Simulation summary

compound, space group, method, remark, hole effective mass m_h* harmonically averaged over directions [mₑ]
Sr3VO4, P2/c, HISS, doubtful, 4.048
Cu2HgSiS4, I-42m, HISS, -, 0.529